First-principles data

A surface Ga atom (bonded to 3 O, and to C of the adsorbate; 1.1 Å below the adsorbate-free surface's top heavy atom) beside intact adsorbed CF2 on am-InGaZnO<sub>4</sub> with a surface OH concentration of 6.9 per nm² (adsorbed at an areal density of 0.86/nm²) was studied in PBEsol ΔSCF on r²SCAN+rVV10 geometries (remark: its lab check passed, but had no case like this; one small patch, and a learned potential made the glass; the surface is metastable, as it has a lower form; a bond of the surface opens), where its core-level Ga 2p3/2 binding-energy shift (relative to the substrate's own line) equals 0.41 eV.

Within r²SCAN + transition-state theory with a kT/h prefactor, the Ge_2Si≡Ge• defect near the interface of SiO<sub>2</sub> on unstrained Si<sub>0.25</sub>Ge<sub>0.75</sub>(001) (0.5 Å into the Si0.25Ge0.75 from interface 2, total charge 0, reaction: Ge-H → bare Ge + H in a nearby bond) (remark: one path at one site in one model; the same calculation in HSE06 missed its lab check) is found to have a log10 of the zero-point-corrected forward rate per second (at 125 °C) of -16.0 and a log10 of the zero-point-corrected forward rate per second (at 400 °C) of -4.0.

the gas-phase dissociation Hf(MeCp)(NMe2)2⁺ → Hf(MeCp)(NMe2)⁺ (rearranged) + NMe2 was studied in ωB97M-V//ωB97X-D3(BJ) (remark: not checked against measurements), where its dissociation energy at 0 K equals 4.18 eV.

the reaction of adsorbed Al(CH<sub>3</sub>) with adsorbed H to form adsorbed Al and adsorbed CH<sub>4</sub> on Mo(321) was studied in harmonic transition-state theory on optB88-vdW//rev-vdW-DF2 (remark: the same calculation in rev-vdW-DF2 missed its lab check on barriers; a lower path, on which other bonds change too, may exist), where its log10 of the forward rate constant in s⁻¹ (200 °C, per site at unit coverages) equals -6.1, its log10 of the forward rate constant in s⁻¹ (300 °C, per site at unit coverages) equals -2.6, its log10 of the forward rate constant in s⁻¹ (400 °C, per site at unit coverages) equals -0.1 and its log10 of the backward rate constant in s⁻¹ (300 °C, per site at unit coverages) equals 0.6.

Within r²SCAN+rVV10, a free-standing (100) film of 6 cation layers cut from non-polar orthorhombic (Pbcn) Hf0.5Zr0.5O2 (indexed on a 4.9 × 5.7 × 5.2 Å cell, Hf and Zr in alternate planes, bare) (remark: the same calculation in HSE06 missed its lab check; the k-mesh can miss a band edge) is found to have an ionisation energy (from the bulk band edge, mean of both faces) of 7.93 eV.

An O atom (neighbours Zn at 1.94 Å (which has 4 O), Ga at 1.98 Å (4 O), In at 2.24 Å (5 O), In at 2.32 Å (6 O); 2.32 Å from the defect) at an O vacancy (charge +2; the missing O was bonded to 2 Ga and 1 Zn; nearest metals Ga at 2.1 Å, Zn at 2.4 Å, Zn at 3.1 Å, Ga at 3.2 Å and Zn at 3.5 Å) in amorphous In-Ga-Zn-O (In:Ga:Zn = 1:1:2) was studied in r²SCAN ΔSCF (remark: not checked against measurements; a learned potential made the glass; without the cell's charged background, about 0.2 eV higher per unit of positive charge), where its core-level O 1s binding-energy shift (relative to its element's mean in the defect-free film) equals 0.82 eV.

the gas-phase dissociation Si(OH)2(OEt) → Si(OH)(OEt) + OH was studied in r²SCAN-D4//ωB97X-D3(BJ) (remark: not checked against measurements), where its bond dissociation energy at 0 K equals 3.58 eV.

NbCl5 adsorbed on bare RuAl(110) (coverage 1.00 per nm², intact) was studied in rev-vdW-DF2 (remark: the same calculation in r2SCAN+rVV10 missed its lab check; at best metastable, as a reacted form is lower in r2SCAN+rVV10), where its adsorption energy (negative if bound) equals -3.56 eV.